{"formula": "β-Si₃N₄", "case": "Ta interstitial, charge +3, spin 1, about S6 symmetry, nucleus: N with 3 Si at 1.72 to 1.75 Å, 3.25 Å from the atom with the most spin, mean of 6 alike", "xc": "r²SCAN on HSE06 geometries", "quadrupole coupling eQVzz/h of ¹⁴N [MHz]": -1.97, "net spin on the atom (in its Voronoi cell) [electrons]": 0.017}